Calculated properties

* monoclinic PtPdSi (010) surface (C2/m, monoclinic), 3.9 Å thick film: GGA-PBE electronic DOS in a window of about ±0.2 eV centered on the Fermi energy 0.479 states/eV per atom
* CoSi2, (111) film, about 12 Å thick, with Cu for the outermost Si: revPBE (remark: doubtful) electronic DOS in a window of about ±0.2 eV centered on the Fermi energy 0.457 states/eV per atom
* monoclinic ordered Zr0.5Ti0.5Si (010) surface (P21/m, monoclinic), 5.6 Å thick film: DFT-LDA electronic DOS in a window of about ±0.2 eV centered on the Fermi energy 0.522 states/eV per atom
* hexagonal TaSiC2 (P63mc, hexagonal): GGA-PBE electronic DOS in a window of about ±0.2 eV centered on the Fermi energy 0.349 states/eV per atom, isotropic shear modulus μ (Hill approximation) 97.36 GPa, E_VRH 251.0 GPa, elastic stiffness c11 376.3 GPa, elastic stiffness c12 109.5 GPa, elastic stiffness c13 104.7 GPa
* orthorhombic WTiO4 (Cmmm, orthorhombic): GGA-PBE electronic DOS in a window of about ±0.2 eV centered on the Fermi energy 0.626 states/eV per atom
* 3C-elemental silver: GGA-PBEsol electronic DOS in a window of about ±0.2 eV centered on the Fermi energy 0.256 states/eV per atom, mean carrier speed at the Fermi energy 14.38 10⁵ m/s
* WMo2, (010)-cut slab, ~9 Å slab cut parallel to the {110} planes of the cubic parent structure: vdW-DF electronic DOS in a window of about ±0.2 eV centered on the Fermi energy 0.929 states/eV per atom
* monoclinic RuRh5 (C2/m, monoclinic): GGA-PBEsol electronic DOS in a window of about ±0.2 eV centered on the Fermi energy 1.117 states/eV per atom
* tetragonal CoZrP2 (P4/nmm, tetragonal): GGA-PBE electronic DOS in a window of about ±0.2 eV centered on the Fermi energy 0.648 states/eV per atom
* monoclinic WMoN (P2/m, monoclinic): GGA-PBE electronic DOS in a window of about ±0.2 eV centered on the Fermi energy 0.562 states/eV per atom
* 1T-palladium ditelluride (10-10) surface, 7.0 Å thick film: optB88-vdW electronic DOS in a window of about ±0.2 eV centered on the Fermi energy 0.270 states/eV per atom
* HfZrS3Te (Cm), sheet, 3 layers: DFT-LDA electronic DOS in a window of about ±0.2 eV centered on the Fermi energy 0.118 states/eV per atom
* monoclinic Ni3Sn3Bi (010) surface (Cm, monoclinic), 10.2 Å thick film: DFT-LDA electronic DOS in a window of about ±0.2 eV centered on the Fermi energy 0.591 states/eV per atom
* orthorhombic TaW2 (001) surface (Fmmm, orthorhombic), 20.3 Å thick film: PW91 electronic DOS in a window of about ±0.2 eV centered on the Fermi energy 0.546 states/eV per atom
* 1T-titanium diselenide, nanosheet, 4 ML: rev-vdW-DF2 electronic DOS in a window of about ±0.2 eV centered on the Fermi energy 0.321 states/eV per atom
* tetragonal AgCuZn2 (P4/mmm, tetragonal): GGA-PBE electronic DOS in a window of about ±0.2 eV centered on the Fermi energy 0.255 states/eV per atom, mean carrier speed at the Fermi energy 11.96 10⁵ m/s